DFT results

With r²SCAN+rVV10, we obtain for TlGaSe2 in I4/mcm a distance to the next valence band of 0.72 eV.
Calculations on BaBi2Se4 in Cmcm with r²SCAN+rVV10 yield a computed band gap of 0.9 eV.